Calculated properties

When Hf2Pd (I4/mmm, No. 139) is calculated with r2SCAN, the enthalpy of formation is -0.51 eV atom⁻¹. We ran r²SCAN+rVV10 on YSe2S (Cmcm, No. 63) and found that its enthalpy of formation is -1.48 eV atom⁻¹. We ran r2SCAN on Th2RuGe2 (C2/m, No. 12) and found that its enthalpy of formation is -0.77 eV atom⁻¹. We ran r²SCAN+D4 on dilithium sulfide (Li2S) (Pnma, No. 62) and found that its enthalpy of formation is -1.46 eV atom⁻¹. Measurements on Li2S (Fm-3m) find a formation enthalpy of -441 kJ/mol, or -1.52 eV/atom (298 K). We ran PBEsol on Li2TbAl (Fm-3m, No. 225) and found that its enthalpy of formation is -0.17 eV atom⁻¹. When Ti2NbC3 (P63/mmc, No. 194) is calculated with r2SCAN, the enthalpy of formation is -0.85 eV atom⁻¹. When YRuSiF (P4/nmm) is calculated with PBE, the enthalpy of formation is -1.82 eV atom⁻¹. We ran r2SCAN on Zr3Ni16Ru4P6 (R3m, No. 160) and found that its enthalpy of formation is -0.60 eV atom⁻¹. When Co2Be3 (R-3m, No. 166) is calculated with r2SCAN, the enthalpy of formation is -0.15 eV atom⁻¹. When AcNiSb (P63/mmc) is calculated with r2SCAN, the enthalpy of formation is -0.91 eV atom⁻¹. When Y2HfO5 (Cmcm, No. 63) is calculated with HSE06, the enthalpy of formation is -3.69 eV atom⁻¹. When YSeI (Pmmn, No. 59) is calculated with PBE, the enthalpy of formation is -1.73 eV atom⁻¹. We ran r2SCAN on La5LuGe2 (Amm2, No. 38) and found that its enthalpy of formation is -0.53 eV atom⁻¹. When ErCoSi2 (I41/amd, No. 141) is calculated with r²SCAN+rVV10, the enthalpy of formation is -0.78 eV atom⁻¹. When Na2PdS2 (Cmc21) is calculated with r²SCAN+rVV10, the enthalpy of formation is -0.99 eV atom⁻¹. When Hf2Be2Zn (Cmmm, No. 65) is calculated with r2SCAN, the enthalpy of formation is -0.23 eV atom⁻¹. When NbOI2Cl (C2) is calculated with optB86b-vdW, the enthalpy of formation is -1.37 eV atom⁻¹. When β-lanthanum scandium borate (R32, No. 155) is calculated with r2SCAN, the enthalpy of formation is -3.30 eV atom⁻¹. When calcium metavanadate (CaV2O6) (C2/m, No. 12) is calculated with r2SCAN, the enthalpy of formation is -2.82 eV atom⁻¹. Experiment gives it a formation enthalpy of -2329.3 kJ/mol (single crystal, 298 K). When Hf3Mo2Ga3H (P63/mcm, No. 193) is calculated with r2SCAN, the enthalpy of formation is -0.46 eV atom⁻¹. We ran r2SCAN on Rb2GeCl2F4 (I4/mmm, No. 139) and found that its enthalpy of formation is -2.52 eV atom⁻¹. We ran r²SCAN+rVV10 on In3ICl2 (P21/m) and found that its enthalpy of formation is -0.84 eV atom⁻¹. We ran PBE on Li2CaTiO4 (I-42m, No. 121) and found that its enthalpy of formation is -2.71 eV atom⁻¹. We ran r2SCAN on LuInGa2O6 (P-1, No. 2) and found that its enthalpy of formation is -2.46 eV atom⁻¹. We ran r2SCAN on Cd3CrSe4 (P-42m) and found that its enthalpy of formation is -0.66 eV atom⁻¹. When KLaS2 (P63/mmc) is calculated with r²SCAN+rVV10, the enthalpy of formation is -2.19 eV atom⁻¹. When CsK2AuO2 (Pnnm, No. 58) is calculated with r2SCAN, the enthalpy of formation is -1.15 eV atom⁻¹. We ran r2SCAN on Pb3CdO4 (P63/m, No. 176) and found that its enthalpy of formation is -1.19 eV atom⁻¹. When NaNbN2 (R-3m, No. 166) is calculated with r2SCAN, the enthalpy of formation is -0.97 eV atom⁻¹. We ran rev-vdW-DF2 on Hf2B2H (P-6m2, No. 187) and found that its enthalpy of formation is -0.55 eV atom⁻¹. We ran r2SCAN on Nb2VN5 (Cmcm, No. 63) and found that its enthalpy of formation is -0.88 eV atom⁻¹. We ran r²SCAN+rVV10 on Ba2N2Cl (C2/c) and found that its enthalpy of formation is -1.52 eV atom⁻¹.